DFT results

With PBE0-D3(BJ)/SMD//B3LYP-D4, we obtain for the aqueous reaction HCl + Ge(OH)3(OGeF3) → GeF3Cl + Ge(OH)4 (undissociated molecules at 1 mol/L in pure water, no explicit solvent) (remark: checked against only a few measurements) a Gibbs energy of reaction at 25 °C of -25.4 kJ/mol. Calculations on the aqueous reaction H3PO4 + Zn(OH)(OIn(OH)2(H2O))(H2O)2 → P(O)(OH)2(OIn(OH)2(H2O)) + Zn(OH)2(H2O)2 (non-ionized species at 1 mol·L⁻¹ in pure water, solvent not modeled explicitly) with r2SCAN-D4/SMD//B3LYP-D4 (remark: checked against only a few measurements) yield a Gibbs energy of reaction at 25 °C of 19.8 kJ/mol. With LC-ωPBE-D3(BJ)/SMD//B3LYP-D4, we obtain for the aqueous reaction NH3 + Al(OH)2(NHAl(OH)2(H2O))(H2O) → Al(OH)2(NH2)(H2O) + Al(OH)2(NH2)(H2O) (non-ionized species at 1 mol·L⁻¹ in pure water, solvent not modeled explicitly) (remark: checked against only a few measurements) a Gibbs energy of reaction at 25 °C of -60.5 kJ/mol. Calculations on the aqueous reaction Cl2 + Ge(OH)2(SiH3)2 → GeCl(OH)2(SiH3) + SiH3Cl (undissociated molecules at 1 mol/L in pure water, no explicit solvent) with ωB97M-V/C-PCM//B3LYP-D4 (remark: checked against only a few measurements) yield a Gibbs energy of reaction at 25 °C of -348.4 kJ/mol.